According to r²SCAN, Re2Fe3Si in P63/mmc has an E_form of -0.10 eV atom⁻¹.
According to PBE, NaLiBe2F6 in No. 15 has an E_form of -3.12 eV atom⁻¹.
According to r²SCAN, Zr6RuSn2 in P-3m1 has an E_form of -0.26 eV atom⁻¹.
At the r²SCAN level, MnVO4 in No. 14 shows an E_form of -2.33 eV atom⁻¹.